Calculated properties

## the reaction Al(Cp)* → Al* + (Cp)* on Al-terminated γ-TiAl(110)
harmonic transition-state theory on r2SCAN+rVV10//rev-vdW-DF2 results
remark: the same calculation in rev-vdW-DF2 missed its lab check on barriers; the energy of spin polarization is rev-vdW-DF2's; the slab's lower magnetic state isn't used
log10(k_1/s⁻¹), forward step, T = 200 °C: -0.6
log10(k_1/s⁻¹), forward step, T = 300 °C: 1.8
log10(k_1/s⁻¹), forward step, T = 400 °C: 3.4
common logarithm of the rate constant of the back reaction in s⁻¹ per site, at 300 °C and unit coverages: 10.8
log10 γ at 300 °C, γ = reaction probability per gas-surface collision: 0.0

## dissociation of adsorbed Rh(cyclo[C(CHCH3)CHCHCHCH]) into Rh* and cyclo[C(CHCH3)CHCHCHCH]* on Rh(211)
non-spin-polarized r2SCAN+rVV10//rev-vdW-DF2 results
remark: the same calculation in rev-vdW-DF2 missed its lab check; these minima needn't be the lowest
forward activation energy from the local minimum immediately preceding the transition state: 0.142 eV
reverse barrier height measured from the first local minimum past the saddle point: 0.144 eV

## reactant complex of the gas-phase reaction Ru(chd)(CO)2 + Si(OH)(NH2)3 → RuH(OSi(NH2)3)(chd)(CO)2, singlet; second reactant: a molecular model of a silanol on nitride; surface modeled: silicon nitride; chd: 1,3-cyclohexadiene
PBE0-D3(BJ)//ωB97X-D3(BJ) results
remark: not checked against measurements
enthalpy relative to the separated reactants at 298 K: -108.8 kJ/mol

## gas-phase dissociation ZrCpBr3⁺ → ZrCpBr2 + Br⁺
ωB97M-V//ωB97X-D3(BJ) results
remark: not checked against measurements
energy change on dissociation at 0 K: 6.39 eV

## reaction SiI2N(C(CH3)(NCH3))(CH3)* → SiIN(C(CH3)(NCH3))(CH3)* + I* on Sc/Si-terminated ScSi(010) (axes c < a < b)
harmonic transition-state theory on rev-vdW-DF2 results
remark: this method missed its lab check on barriers; the program warned about an electronic state; the saddle is mainly another motion than the bond's breaking
log10(k_1/s⁻¹), forward step, T = 200 °C: 12.0
log10(k_1/s⁻¹), forward step, T = 300 °C: 12.1
log10(k_1/s⁻¹), forward step, T = 400 °C: 12.2
common logarithm of the rate constant of the back reaction in s⁻¹ per site, at 300 °C and unit coverages: -3.9

## a single Co adatom on Co(10-10)
r2SCAN+rVV10 results
remark: this method missed its lab check on metal adatoms
atomic adsorption energy with respect to the isolated atom (negative means binding): -4.239 eV

## adsorbed MoBr on Si-terminated tetragonal MoSi2(112)
rev-vdW-DF2 results
remark: this method missed its lab check
energy of formation from Mo(s), HBr(g) and H2(g): -1.55 eV

## Ir adatom on a free-standing 1H-WSe2 monolayer with a nearest-neighbour Se divacancy in the top layer
RPBE on r2SCAN+rVV10 geometries results
remark: the same calculation in r2SCAN+rVV10 missed its lab check
binding energy at the most stable site, relative to the free atom (positive = bound): 5.10 eV
relative energy of the permeation transition state (reference: isolated atom): -1.80 eV
lowest-energy-site energy with respect to an adatom on the pristine monolayer: -3.26 eV
saddle-point energy for permeation through the sheet, relative to an adatom on the pristine sheet: 0.05 eV

## H abstraction from adsorbed SiH3OC(CH3)(CHC(CH3)(O)), giving SiH2OC(CH3)(CHC(CH3)(O))* + H*, on Ru(10-15)
harmonic transition-state theory on optB88-vdW//rev-vdW-DF2 results
remark: the same calculation in rev-vdW-DF2 missed its lab check on barriers; it probably has a faster way to split; no saddle, as the path falls straight to the products; a reactant or product has no intact minimum
common logarithm of the rate constant of the back reaction in s⁻¹ per site, at 300 °C and unit coverages: -13.2

## Si [Fd-3m, #227], Si-site C impurity at the 90-degree Shockley partial dislocation, Burgers vector 1/6⟨112⟩, line along ⟨110⟩, glide plane (111), core structure: glide set, with the double-period reconstruction, one defect per 15.4 Å of line
r²SCAN results
remark: this method missed its lab check
defect–dislocation binding energy at E_F = E_V + 0.07 eV, positive for attraction: 0.90 eV
defect–dislocation binding energy at E_F = E_V + 0.59 eV, positive for attraction: 0.90 eV

## low-density amorphous structure of InGaZnO4 at 5.24 grams per cubic centimetre, O atom (bonded to 2 Ga and 1 Zn; 3.70 Å from the defect) at interstitial H (charge -1; as H on metal; nearest metals Zn at 1.6 Å, Zn at 1.7 Å, In at 3.3 Å, Zn at 3.4 Å and Zn at 3.4 Å)
r²SCAN results
remark: not checked against measurements; a learned potential made the glass; usually not the lowest form at this charge; without the cell's charged background, about 0.2 eV higher per unit of positive charge; with the core hole its sign may differ
O 1s XPS binding energy shift (initial-state approximation) referenced to the mean of all O sites in the defect-free film: 0.39 eV
O 1s BE shift (initial state only, same atom, defective minus pristine): -0.04 eV

## an intermediate of the gas-phase abstraction NiCl2 + CH3 → NiCl + CH3Cl, doublet, with both the old and the new bonds
ωB97X-D3(BJ) results
remark: spin-contaminated
Ni–Cl distance (bond broken in the reaction): 2.21 Å
Mayer bond order of the Ni–Cl bond broken in the reaction: 0.49
r_C–Cl (bond formed during the reaction): 1.79 Å
C-Cl MBO (bond formed on reaction): 0.90

## the gas-phase dissociative ionization e⁻ + HfCl4(OMe2) → HfCl4 + Me2O⁺ + 2 e⁻
r2SCAN-D4//ωB97X-D3(BJ) results
remark: not checked against measurements
thermochemical threshold E_th(0 K): 10.17 eV

## bulk solid phase of ScF3 [Pm-3m], etch reaction ScF3(s) + NH3(g) → ScF3(NH3)(g)
r2SCAN+rVV10 results
total reaction energy per atom removed: 2.25 eV

## amorphous SiO2 surface with an OH density of 4.1 nm⁻², (benzene)(1,3-cyclohexadiene)ruthenium adsorbed on a full inhibitor layer of acetic acid (bound by AcOH + OH* → C2H3O2* + H2O; 3.4 per nm²), 1.45 nm² surface unit cell, gas-phase pressure of 10 Pa
transition-state theory on optB88-vdW//r2SCAN+rVV10 results
remark: not checked against measurements; one patch of a glass that a learned potential made; the slab has a lower form; with estimated vibrations
log10 of the equilibrium fractional coverage of the molecular (non-dissociated) precursor state at 250 °C, ignoring its reactions: -5.6

## CHNC(CH3)NC* fragmentation step giving CH3C(N)NC* + CH* on an Ir(111) slab
rev-vdW-DF2 results
remark: not checked against measurements
energy change of the surface reaction, each species adsorbed on its own: 0.06 eV